Calculated properties

## monoclinic Au3Ag2In2Sn3 (Pm)
optB88-vdW results
density of states within about 0.2 eV of the Fermi level: 0.393 states/eV per atom

## sudburyite (palladium antimonide) (P6_3/mmc)
revTPSS results
density of states within about 0.2 eV of the Fermi level: 0.454 states/eV per atom

## trigonal SnSeTe (P-3m1)
WC results
density of states within about 0.2 eV of the Fermi level: 0.468 states/eV per atom

## rhombohedral GaTiO3 (R-3)
PBEsol results
density of states within about 0.2 eV of the Fermi level: 0.586 states/eV per atom

## Ca2InN (Cmcm)
LDA results
density of states within about 0.2 eV of the Fermi level: 0.297 states/eV per atom

## cubic Zn3Bi2 (Pn-3m)
r²SCAN results
remark: doubtful
density of states within about 0.2 eV of the Fermi level: 0.252 states/eV per atom

## orthorhombic PdPb2Zn (Pmm2)
PBE results
density of states within about 0.2 eV of the Fermi level: 0.377 states/eV per atom

## orthorhombic ScTaH2 (Pmmm), +1.5% equibiaxial strain in (001)
SCAN results
density of states within about 0.2 eV of the Fermi level: 0.344 states/eV per atom
mean Fermi velocity: 3.801 10⁵ m/s